CaMgIn (Pnma), (001) surface, 8.7 Å film by PBEsol -> surface energy 0.84 J/m2